DFT results

Q: What does ωB97M-V//r2SCAN+rVV10 give for N2O on a Si(100)-(2×1) slab whose dimer atoms each carry one H (intact molecule, surface coverage 0.85 nm^-2) (remark: not checked against measurements; at best metastable, as a reacted form is lower in r2SCAN+rVV10)?
A: The adsorption energy (negative if bound) is -0.22 eV.

Task: estimate the CCSD(T)-corrected RPA+rSE//r2SCAN+rVV10 result for trimethylsiloxy-functionalized α-cristobalite SiO2(101) (2.4 OSiMe3 and 2.4 OH per nm²) with adsorbed CO (intact molecule, surface coverage 0.61 nm^-2) (remark: not checked against measurements; one of several forms of this termination).
Answer: adsorption energy (negative if bound) -0.23 eV